{"compound": "Cs2PdAs2", "space_group": "Cmcm", "method": "HSE06", "calculated minimum direct band gap [eV]": 1.77}
{"compound": "manganese tribromide (MnBr₃)", "space_group": "R3, no. 146", "method": "r²SCAN+rVV10", "calculated minimum direct band gap [eV]": 0.16}